We ran r2SCAN+rVV10 on a single Ni adatom on bare β-Mo2N(001) (remark: this method missed its lab check on barriers; the slab's magnetism may be an artefact) and found that its Ed (hopping, easiest direction) is 1.010 eV and its Ed (hopping, second easiest direction) is 1.010 eV.
When Hf/Cl/Si(100)-(2×1) (single Hf adatom, one Cl per dimer atom) is calculated with GGA-PBEsol (remark: the same calculation in r2SCAN+rVV10 missed its lab check on barriers; the adatom is metastable, as it's lower once it enters or rearranges the surface; it may sink or react before it hops; it lies within the top layers, so is no ordinary adatom; probably depends on the cell's size), the Ed (hopping, easiest direction) is 0.579 eV.
When one adsorbed Pd atom on an Pt(111) substrate is calculated with GGA-PBEsol (remark: the same calculation in r2SCAN+rVV10 missed its lab check on barriers), the Ed (hopping, easiest direction) is 0.242 eV.
We ran RPBE on a single Co adatom on the Cu_0.75Cr_0.25 top layer of Cu(111) (remark: not checked against measurements; functionals disagree on its spin; the added element's arrangement is assumed) and found that its Ed (hopping, easiest direction) is 0.164 eV.
When a lone Ag adatom on 1.5% biaxially compressed Ta(110) is calculated with RPBE (remark: not checked against measurements), the Ed (hopping, easiest direction) is 0.228 eV.
When a single Mg adatom on uncoated TaC(100) is calculated with rev-vdW-DF2 (remark: the same calculation in r2SCAN+rVV10 missed its lab check on barriers), the Ed (hopping, easiest direction) is 0.188 eV.
When a single In adatom on monolayer WSe2 is calculated with GGA-PBEsol (remark: the same calculation in r2SCAN+rVV10 missed its lab check on barriers), the Ed (hopping, easiest direction) is 0.117 eV.
We ran GGA-PBEsol on a single Ti adatom on Mo(110) under 1.5% of biaxial tension (remark: not checked against measurements) and found that its Ed (hopping, easiest direction) is 0.313 eV.
We ran HSE06//r2SCAN+rVV10 on a single Zn adatom on bare wurtzite ZnO(10-10) (remark: the same calculation in r2SCAN+rVV10 missed its lab check on barriers) and found that its Ed (hopping, easiest direction) is 0.404 eV and its Ed (hopping, second easiest direction) is 0.596 eV.
When a single Rh adatom on TiN(111), with a full layer of O in the places of the next N, and H on one O in three is calculated with rev-vdW-DF2 (remark: the same calculation in r2SCAN+rVV10 missed its lab check on barriers; a lower site may have been missed; the adatom is metastable, as it's lower once it enters or rearranges the surface; it may sink or react before it hops; it has partly or wholly broken a bond of the surface; an idealized termination), the Ed (hopping, easiest direction) is 0.994 eV.
We ran r2SCAN+rVV10 on a single Ni adatom on Rh(111) under 1.5% of biaxial compression (remark: not checked against measurements; functionals disagree on its spin; the slab's magnetism may be an artefact) and found that its Ed (hopping, easiest direction) is 0.185 eV.
We ran RPBE on one adsorbed Fe atom on an W(110) substrate (remark: the same calculation in r2SCAN+rVV10 missed its lab check on barriers) and found that its Ed (hopping, easiest direction) is 0.503 eV.
When one adsorbed B atom on an Hf(0001) substrate is calculated with RPBE (remark: the same calculation in r2SCAN+rVV10 missed its lab check on barriers; the slab's magnetism may be an artefact), the Ed (hopping, easiest direction) is 0.621 eV.
We ran r2SCAN+rVV10 on one Al adatom on strained Ti(0001) (εxx = εyy = +3%) (remark: not checked against measurements) and found that its Ed (hopping, easiest direction) is 0.031 eV.
When a single Ta adatom on uncoated GaN(101̄0) is calculated with HSE06//r2SCAN+rVV10 (remark: the same calculation in r2SCAN+rVV10 missed its lab check on barriers; the adatom is metastable, as it's lower once it enters or rearranges the surface; it may sink or react before it hops; assumes that the spin changes freely along the path), the Ed (hopping, easiest direction) is 1.728 eV and the Ed (hopping, second easiest direction) is 4.262 eV.
We ran GGA-PBEsol on a single F adatom on Al(100) (remark: the same calculation in r2SCAN+rVV10 missed its lab check on barriers) and found that its Ed (hopping, easiest direction) is 0.210 eV.
When one C adatom on bare c-TaN(100) (distorted) is calculated with rev-vdW-DF2 (remark: the same calculation in r2SCAN+rVV10 missed its lab check on barriers; the adatom is metastable, as it's lower once it enters or rearranges the surface; it may sink or react before it hops; a soft, vacancy-free slab, unlike the real crystal), the Ed (hopping, easiest direction) is 2.119 eV and the Ed (hopping, second easiest direction) is 2.169 eV.
We ran GGA-PBEsol on an isolated Bi atom adsorbed on the clean α-Al₂O₃(0001) surface (remark: the same calculation in r2SCAN+rVV10 missed its lab check on barriers) and found that its Ed (hopping, easiest direction) is 0.401 eV.
When one Ta adatom on strained Ir(111) (εxx = εyy = +3%) is calculated with r2SCAN+rVV10 (remark: not checked against measurements), the Ed (hopping, easiest direction) is 0.593 eV.
We ran r2SCAN+rVV10 on one adsorbed B atom on an Fe(100) substrate (remark: this method missed its lab check on barriers) and found that its Ed (hopping, easiest direction) is 1.484 eV.
We ran r2SCAN+rVV10 on a single iron adatom on 4H-SiC(0001) bearing one H on each top Si atom (remark: this method missed its lab check on barriers; the search for paths was incomplete; a saddle lies slightly off the traced path) and found that its Ed (hopping, easiest direction) is 0.759 eV.
When a single Au adatom on Ru(0001) under 3% of biaxial compression is calculated with r2SCAN+rVV10 (remark: not checked against measurements), the Ed (hopping, easiest direction) is 0.098 eV.
When an isolated Cr adatom on a 1T-PtS₂ monolayer is calculated with r2SCAN+rVV10 (remark: this method missed its lab check on barriers), the Ed (hopping, easiest direction) is 0.267 eV.
When a single Cl adatom on uncoated RuO₂(110) is calculated with rev-vdW-DF2 (remark: the same calculation in r2SCAN+rVV10 missed its lab check on barriers), the Ed (hopping, easiest direction) is 0.457 eV.